Simulation summary

- ScZrIr2 (Cmmm): WC density of states within about 0.2 eV of the Fermi level 0.533 states/eV per atom, mean Fermi velocity 5.332 10⁵ m/s
- MnNi5 (Cmmm, orthorhombic), same cell size and shape as TaNi5: DFT-r2SCAN density of states within about 0.2 eV of the Fermi level 0.718 states/eV per atom, spin polarisation near the Fermi level -55.01 %, largest spin moment on one atom 3.711 μB
- delta-AuSn (P6_3/mmc, hexagonal), under uniaxial strain of +0.5% in the [0001] direction: HSE12 density of states within about 0.2 eV of the Fermi level 0.307 states/eV per atom, mean Fermi velocity 11.99 10⁵ m/s, energy relative to the unstrained cell 0.194 meV/atom, uniaxial stress, positive in tension 0.643 GPa
- InGeSb2 (R-3m, rhombohedral), same cell size and shape as InSnSb2: DFT (LDA) density of states within about 0.2 eV of the Fermi level 0.630 states/eV per atom, mean Fermi velocity 9.011 10⁵ m/s
- Y3PtGa3Si2 (P-62m): WC density of states within about 0.2 eV of the Fermi level 0.442 states/eV per atom
- Hf2TaSe2Te4 (P3m1): r2SCAN+rVV10 density of states within about 0.2 eV of the Fermi level 0.372 states/eV per atom
- L12 NbRh3: DFT-PBEsol density of states within about 0.2 eV of the Fermi level 0.551 states/eV per atom, mean Fermi velocity 5.320 10⁵ m/s
- HfWGaC (P-3m1, trigonal): DFT-HSE06 density of states within about 0.2 eV of the Fermi level 0.285 states/eV per atom
- Zr3V2Zn (P4/mmm, tetragonal): BEEF-vdW (remark: not the ground state; doubtful) density of states within about 0.2 eV of the Fermi level 1.652 states/eV per atom
- GeSn9 (R3m, rhombohedral), biaxially strained by +3% in the (0001) plane: DFT-r2SCAN density of states within about 0.2 eV of the Fermi level 0.077 states/eV per atom, energy relative to the unstrained cell 17.79 meV/atom, mean in-plane stress, positive in tension 2.602 GPa
- Hf3SSe4Te (P3m1, trigonal), +1% [11-20] uniaxial strain, lateral dimensions fixed: r2SCAN+D3(BJ) density of states within about 0.2 eV of the Fermi level 0.141 states/eV per atom, energy relative to the unstrained cell 0.961 meV/atom, uniaxial stress, positive in tension 1.178 GPa
- HfMo2N2 (Immm, orthorhombic): HISS+SOC density of states within about 0.2 eV of the Fermi level 0.290 states/eV per atom
- Zr2AlC (P6_3/mmc, hexagonal), same cell size and shape as Nb2AlC: WC density of states within about 0.2 eV of the Fermi level 0.624 states/eV per atom
- Ca2MnO2Cl2 (I4/mmm, tetragonal): LDA+U density of states within about 0.2 eV of the Fermi level 0.066 states/eV per atom, spin polarisation near the Fermi level -13.02 %, largest spin moment on one atom 4.480 μB
- NiAs-type TiSe (P63/mmc), -1% biaxial strain in the (11-20) plane: rVV10 density of states within about 0.2 eV of the Fermi level 0.709 states/eV per atom, mean Fermi velocity 2.217 10⁵ m/s, energy relative to the unstrained cell 2.138 meV/atom, mean in-plane stress, positive in tension -1.907 GPa
- Sc6Sn2O (Fm-3m): mBEEF density of states within about 0.2 eV of the Fermi level 1.264 states/eV per atom
- Ta3Ga (Pm-3n): DFT-HSE06 density of states within about 0.2 eV of the Fermi level 0.971 states/eV per atom
- CaAgSi3 (I4mm, tetragonal): DFT (LDA) density of states within about 0.2 eV of the Fermi level 0.221 states/eV per atom
- Heusler MnCo2Sn, biaxially strained by +1.5% in the (001) plane: DFT-PBEsol density of states within about 0.2 eV of the Fermi level 0.342 states/eV per atom, mean Fermi velocity 5.186 10⁵ m/s, spin polarisation near the Fermi level 79.06 %, largest spin moment on one atom 3.165 μB, energy relative to the unstrained cell 3.888 meV/atom, mean in-plane stress, positive in tension 3.368 GPa [experiment: unstrained MnCo2Sn (L2_1, Fm-3m): ordered moment 3.6 μB (for Mn)]
- LaAgO3 (R-3c): r2SCAN+D3(BJ) density of states within about 0.2 eV of the Fermi level 0.173 states/eV per atom
- BaLaV2O5 (P4/mmm, tetragonal): vdW-DF2 density of states within about 0.2 eV of the Fermi level 0.771 states/eV per atom, spin polarisation near the Fermi level 75.86 %, largest spin moment on one atom 1.769 μB
- BaSrSb (P4/nmm, tetragonal): SOGGA density of states within about 0.2 eV of the Fermi level 1.618 states/eV per atom
- Pb2ZnSnTe4 (R-3m): DFT-r2SCAN density of states within about 0.2 eV of the Fermi level 0.048 states/eV per atom
- Pt4Pd (R-3m, rhombohedral): DFT (LDA) density of states within about 0.2 eV of the Fermi level 1.753 states/eV per atom